First-principles data

Formula, Space group, System, Theory, Result, experiment
CaGeSe2, Pm, -, DFT-r2SCAN, crystallographic density Dx 4.40 g/cc; signed distance to the hull of all other phases (positive above) 39 meV atom⁻¹; cohesive energy of the solid 4.00 eV atom⁻¹, -
orthorhombic YOS, Cmce, -, DFT-r2SCAN, crystallographic density Dx 4.57 g/cc; cohesive energy of the solid 6.20 eV atom⁻¹, -
rhombohedral Li5Sn2, R-3m, -, DFT-r2SCAN, crystallographic density Dx 3.58 g/cc; signed distance to the hull of all other phases (positive above) 0 meV atom⁻¹; cohesive energy of the solid 2.49 eV atom⁻¹; total density of states (TDOS) at EF 0.15 per eV per atom, "density = 3.54 g/cm³ (rhombohedral, from lattice constants)"
WPt, P4/mmm, -, DFT-r2SCAN, crystallographic density Dx 20.58 g/cc; signed distance to the hull of all other phases (positive above) 98 meV atom⁻¹; cohesive energy of the solid 6.99 eV atom⁻¹; total density of states (TDOS) at EF 0.70 per eV per atom, -
orthorhombic Ti3SiO, Cmcm, -, DFT-r2SCAN, crystallographic density Dx 4.81 g/cc; signed distance to the hull of all other phases (positive above) -15 meV atom⁻¹; cohesive energy of the solid 5.90 eV atom⁻¹; total density of states (TDOS) at EF 0.38 per eV per atom, -
scheelite-type neodymium orthoarsenate, -, -, r2SCAN+rVV10, crystallographic density Dx 6.22 g/cc; signed distance to the hull of all other phases (positive above) -211 meV atom⁻¹, -
tetragonal PrIr2Zn4, I4/mmm, -, DFT-r2SCAN, crystallographic density Dx 11.60 g/cc; signed distance to the hull of all other phases (positive above) 116 meV atom⁻¹; total density of states (TDOS) at EF 0.57 per eV per atom, -
cubic Tl2Mn2O7, Fd-3m, -, DFT-r2SCAN, crystallographic density Dx 8.61 g/cc; signed distance to the hull of all other phases (positive above) -21 meV atom⁻¹; cohesive energy of the solid 4.22 eV atom⁻¹, -
La2Pt4B, P21/m, -, DFT-r2SCAN, crystallographic density Dx 12.50 g/cc; signed distance to the hull of all other phases (positive above) 16 meV atom⁻¹; cohesive energy of the solid 6.31 eV atom⁻¹; total density of states (TDOS) at EF 0.34 per eV per atom, -
orthorhombic Er6CoTe2, Amm2, -, r2SCAN+rVV10, crystallographic density Dx 9.62 g/cc; signed distance to the hull of all other phases (positive above) 16 meV atom⁻¹; total density of states (TDOS) at EF 0.86 per eV per atom, -
trigonal Ti16B, P-3m1, no spin, DFT-r2SCAN, crystallographic density Dx 4.49 g/cc; cohesive energy of the solid 4.78 eV atom⁻¹; total density of states (TDOS) at EF 0.618 per eV per atom, -
ScAu2Al, Fm-3m, -, r2SCAN+rVV10, crystallographic density Dx 11.14 g/cc; cohesive energy of the solid 4.62 eV atom⁻¹; total density of states (TDOS) at EF 0.44 per eV per atom, -
V2Mo2C3, C2/m, -, DFT-PBEsol, crystallographic density Dx 7.54 g/cc; signed distance to the hull of all other phases (positive above) 54 meV atom⁻¹; total density of states (TDOS) at EF 0.51 per eV per atom, -
tetragonal Au3Sn, I4/mmm, -, DFT-r2SCAN, crystallographic density Dx 15.50 g/cc; signed distance to the hull of all other phases (positive above) 76 meV atom⁻¹; cohesive energy of the solid 3.37 eV atom⁻¹; total density of states (TDOS) at EF 0.25 per eV per atom, -
Cu2MgGeO4, Pmn21, no spin, r2SCAN+U, crystallographic density Dx 5.05 g/cc, -
orthorhombic Co3Al2B2, Cmmm, -, DFT-r2SCAN, crystallographic density Dx 6.21 g/cc; signed distance to the hull of all other phases (positive above) 44 meV atom⁻¹; cohesive energy of the solid 5.15 eV atom⁻¹; total density of states (TDOS) at EF 0.30 per eV per atom, -
Nd3Ag4Sn4, Immm, -, DFT-r2SCAN, crystallographic density Dx 8.31 g/cc; signed distance to the hull of all other phases (positive above) -35 meV atom⁻¹; total density of states (TDOS) at EF 0.20 per eV per atom, -
monoclinic AgCuAl2Te2Se2, C2, -, r2SCAN+rVV10, crystallographic density Dx 5.18 g/cc; signed distance to the hull of all other phases (positive above) 35 meV atom⁻¹; cohesive energy of the solid 3.68 eV atom⁻¹, -
tetragonal Co6AlGe, P4/mmm, -, DFT-PBEsol, crystallographic density Dx 8.55 g/cc; signed distance to the hull of all other phases (positive above) 76 meV atom⁻¹; total density of states (TDOS) at EF 1.19 per eV per atom, -
monoclinic Tc3NiP4, Pm, -, DFT-r2SCAN, crystallographic density Dx 7.47 g/cc; signed distance to the hull of all other phases (positive above) -30 meV atom⁻¹; cohesive energy of the solid 5.25 eV atom⁻¹; total density of states (TDOS) at EF 0.23 per eV per atom, -
monoclinic Hf15VO32, Cm, -, DFT-r2SCAN, crystallographic density Dx 11.30 g/cc; signed distance to the hull of all other phases (positive above) 136 meV atom⁻¹; cohesive energy of the solid 7.57 eV atom⁻¹, -
CaNiIn2, Cmcm, -, r2SCAN+rVV10, crystallographic density Dx 6.50 g/cc; signed distance to the hull of all other phases (positive above) 0 meV atom⁻¹; cohesive energy of the solid 3.55 eV atom⁻¹; total density of states (TDOS) at EF 0.46 per eV per atom, -
cubic Co13Ni16, I-43m, -, DFT-r2SCAN, crystallographic density Dx 9.04 g/cc; signed distance to the hull of all other phases (positive above) 83 meV atom⁻¹; cohesive energy of the solid 4.63 eV atom⁻¹; total density of states (TDOS) at EF 0.83 per eV per atom, -
orthorhombic ordered Sr0.75Ca0.25S, Cmmm, -, DFT-r2SCAN, crystallographic density Dx 3.38 g/cc; signed distance to the hull of all other phases (positive above) 14 meV atom⁻¹; cohesive energy of the solid 4.86 eV atom⁻¹, -